Simulation summary

## amorphous phase of ZrO₂, reaction Zr-O + NH3 → Zr-NH2 + H-O of one molecule with one Zr-O bond, local geometry of one bond selected for a low transition state: length 2.02 Å, Zr–O–Zr angles involving it 130° and 132°, 6 O nearest neighbours at the attacked Zr, 3 Zr at the leaving O
r2SCAN on r2SCAN+rVV10 geometries results
remark: the same calculation in r2SCAN+rVV10 missed its lab check on reaction energies; a learned potential made the glass; other bonds change too; the search is unsure in glasses with a metal; the attacked bond doesn't fully break
overall reaction energy from the free gas molecule and guest-free glass to the product (negative if downhill): 0.68 eV

## Ru(C₂H₃N)(H₂O)₅³⁺ (aq), octahedral, doublet, ligand bound by 1 N; ligand, in any protonation state: acetonitrile
ωB97M-V/SMD//B3LYP-D4 with 12 explicit outer waters results
total IAO charge on the outer water molecules: 0.93 e

## SiCl₂ adsorbed on Ru(0001)-(2×2)-O with 0.25 ML O in hcp hollows, non-dissociative adsorption, θ = 0.99 nm⁻²
vdW-DF2 results
remark: not checked against measurements; a bond of the surface opens
adsorption energy, negative when adsorption is favourable: -2.29 eV

## missing O atom near the interface of amorphous Al₂O₃ with amorphous InGa₃Zn₂O₈, 5.1 Å into the amorphous Al2O3 from interface 2, total charge 0, reaction: the O vacancy + H2 → 2 H on its cations
r2SCAN+rVV10 results
remark: one path at one site in one model; the reactants have a lower arrangement; not checked against measurements
forward activation energy: 0.81 eV
E_FS − E_IS: -0.87 eV

## α-quartz SiO2 (P3221), interstitial O, charge +1, spin 1/2, about C1 symmetry, nucleus: O with 1 O at 1.31 Å and 1 Si at 1.78 Å, with the most spin
DD-PBE0 on HSE06 geometries results
Fermi contact hyperfine coupling a_iso of ¹⁷O: -57.8 MHz
anisotropic ¹⁷O hyperfine coupling constant b (A∥ = a + 2b): -89.2 MHz
nuclear quadrupole coupling constant of ¹⁷O: -13.8 MHz
Voronoi spin population of the atom: 0.487 electrons

## gas-phase reaction of Rh(CH₂CHCH₂)(CO)₂ with H₂ giving the oxidative-addition product RhH₂(CH₂CHCH₂)(CO)₂
transition-state theory with Eckart tunneling on ωB97M-V//ωB97X-D3(BJ) results
remark: this method missed its lab check on rates; may be far slower at low pressure
log10 of the high-pressure-limit rate constant (cm³ molecule⁻¹ s⁻¹) at 100 °C: -18.3
log10 of the high-pressure-limit rate constant (cm³ molecule⁻¹ s⁻¹) at 200 °C: -16.9
log10 of the high-pressure-limit rate constant (cm³ molecule⁻¹ s⁻¹) at 300 °C: -16.1
log10 of the high-pressure-limit rate constant (cm³ molecule⁻¹ s⁻¹) at 400 °C: -15.4

## 3C-SiC (No. 216), Mn_Si, lowest-energy configuration for each charge state
r2SCAN results
remark: not checked against measurements
E(+1/0) - E_VBM: 1.08 eV
pressure coefficient of the (+1/0) transition level relative to the valence band maximum: 10 meV/GPa
pressure coefficient of the depth of the (+1/0) charge transition level below the conduction band edge: -13 meV/GPa

## B in place of one Si atom 3.1 Å below the Ni-terminated δ-Ni2Si(100) surface, axes b < a < c
r2SCAN+rVV10 on rescaled rev-vdW-DF2 geometries results
remark: the same calculation in rev-vdW-DF2 missed its lab check on pure metals
E_seg (vs. equivalent site 3.5 Å deep, negative when this site is preferred): 0.10 eV

## an isolated pair of neutral I and Ta atoms, lowest electronic state found, positive if the Ta end is positive
scalar-relativistic r2SCAN results
permanent dipole moment (PDM) at R = 0.9 Å: -3.17 D
permanent dipole moment (PDM) at R = 1 Å: -2.54 D
permanent dipole moment (PDM) at R = 1.1 Å: -1.75 D
permanent dipole moment (PDM) at R = 1.2 Å: -1.17 D
permanent dipole moment (PDM) at R = 1.3 Å: -0.87 D
permanent dipole moment (PDM) at R = 1.4 Å: -0.58 D

## polar orthorhombic (Pca21) HfO2, (001) film at 0% biaxial strain, uniform polarization reversal through the tetragonal structure
r2SCAN+rVV10 results
V/N_cation at the transition state: 33.17 Å³
calculated E_gap (at the transition state): 5.3 eV

## wurtzite-type CoO(0001) surface with a bridging OH coverage of 5.7 nm⁻² (model of the native oxide of Co), reaction MoF6 → MoF5* + F*, 1.40 nm² supercell
r2SCAN+rVV10 results
remark: this method missed its lab check on barriers; a higher saddle may lie on the way; a lower path may exist; other bonds change too; the saddle may be that of another motion
transition-state energy relative to the separated reactants: -2.67 eV

## the gas-phase reaction Ru(chd)(CO)2 + SiH3NHSiH3 → RuH(N(SiH3)2)(chd)(CO)2, second reactant: a molecular model of an imide bridge; surface modeled: silicon nitride; chd: 1,3-cyclohexadiene
r2SCAN-D4//ωB97X-D3(BJ) results
remark: not checked against measurements; the new group bends back onto the metal, which a surface may not allow; a species has a lower, rearranged form
enthalpy change from reactants to products at 298 K: -20.3 kJ mol⁻¹

## fourth intermediate in the aqueous cleavage of the Si-N bond of Si(NH2)2F-NHSiH3 (a cluster model of silicon nitride) by water (helped by HF), 3 further explicit waters, etchant at 1 mol/L, associative path; at this point: adduct
B3LYP-D4/C-PCM results
Si–N distance to the leaving group: 1.766 Å

## isolated neutral Al–Cu diatomic system, most stable electronic state found, E = 0 for the dissociated atoms
scalar-relativistic LDA results
remark: not checked against measurements
pair interaction energy at an interatomic distance of 1.1 Å: 32.30 eV
pair interaction energy at an interatomic distance of 1.2 Å: 20.10 eV
pair interaction energy at an interatomic distance of 1.3 Å: 12.37 eV
pair interaction energy at an interatomic distance of 1.4 Å: 7.149 eV
pair interaction energy at an interatomic distance of 1.5 Å: 3.618 eV
pair interaction energy at an interatomic distance of 1.6 Å: 1.199 eV

## antiparallel bilayer of MoSi2N4 in AbBcBbA CbBaBbC stacking, sites labeled bottom to top, uppercase for anions and lowercase for cations
rev-vdW-DF2 with spin-orbit coupling results
remark: not checked against measurements
calculated E_gap: 1.7 eV

## Si-substituted Pbca HfO₂ (antipolar orthorhombic), Si/(all cations) = 6.25%, +3% biaxial strain relative to the polar phase's (111) plane, lowest-energy orientation for this phase, one Hf₃₀Si₂O₆₄ SQS cell
r2SCAN results
remark: not checked against measurements
E_rel (reference: monoclinic film): 96.2 meV per formula unit